First-principles data

SiO2(101) (α-cristobalite, single SiOH: 4.9 nm⁻²), O atom (in C4H10AlO3; bonded to O and Al; accepting an H bond from O) of the adsorbed product of the step O-AlEt2* + O3 → O-AlEt(OOOEt)* (earlier: AlEt3 monomer binds at O-H and loses Et as C2H6), coverage 0.61 per nm² / HSE06 ΔSCF on r2SCAN+rVV10 geometries (remark: its lab check passed, but had no case like this; the product may have lower forms) / O 1s binding energy (referenced to the vacuum level of the adsorbate-free surface, calibrated to one measured line): 537.72 eV / O 1s core-level shift with respect to the substrate line: -0.24 eV